Compound; Symmetry; Functional; Mean density of states in a window of roughly ±0.4 eV centred on EF [states/eV per atom]
Al1 Pb1 Zr4; P-6m2, no. 187; PBEsol; 0.770